| Crystal | Symmetry | Case | Method | Remark | ⁸⁷Sr Fermi contact constant a [MHz] | ⁸⁷Sr anisotropic hyperfine coupling b (A∥ = a + 2b) [MHz] |
|---|---|---|---|---|---|---|
| ordered Hf₀.₅Zr₀.₅O₂ | Pc | W–Sr defect pair (W_Hf–Sr_Hf), polar orthorhombic phase, Hf and Zr in alternate (001) planes, charge +1, spin 1/2, about C1 symmetry, nucleus: Sr with 8 O at 2.31 to 3.04 Å, part of the defect, 2.32 Å from the atom with the most spin | r2SCAN on HSE06 geometries | this charge is never the stable one; the isotropic part lacks core polarization | -24.5 | -6.99 |
| tetragonal SrTiO3 | I4/mcm | Au on Ti's site, charge 0, spin 1/2, about C1 symmetry, nucleus: Sr with 12 O at 2.62 to 2.97 Å, 3.38 Å from the atom with the most spin | PBEsol on HSE06 geometries | this charge is never the stable one; some of the distortion may be the host's own; the isotropic part lacks core polarization | 0.71 | -0.03 |